Mo(CO)6/MgO(100) adsorption system with a bare substrate, intact molecule, surface coverage 0.71 nm^-2; r2SCAN+rVV10 (remark: a bond of the surface opens); shortest bond from adsorbate O to surface Mg 2.11 angstrom; shortest bond from adsorbate C to surface O 1.24 angstrom; largest change in C-O bond length on adsorption 0.269 angstrom; largest change in Mo-C bond length on adsorption 0.235 angstrom